- Sc2RuTe2(100) surface (space group #122): r²SCAN ionisation energy 3.86 eV
- SnGe5(2-10) surface (space group #2): r2SCAN+rVV10 ionisation energy 4.93 eV